{"formula": "reaction Al(Me-amd)(CH3)* → Al(CH3)* + Me-amd* on Ru(0001)", "case": "Me-amd: N,N'-dimethylacetamidinate", "xc": "optB88-vdW//rev-vdW-DF2", "remark": "the same calculation in rev-vdW-DF2 missed its lab check", "Ea from the adsorbed reactant [eV]": 0.36}
{"formula": "reaction Mo((CH3)3CN)2(N(CH3)2)2* → Mo((CH3)3CN)2(N(CH3)2)* + N(CH3)2* on Mo(110)", "xc": "RPBE//rev-vdW-DF2", "Ea from the adsorbed reactant [eV]": 0.64, "apparent activation energy relative to the gas-phase reactant [eV]": 0.21}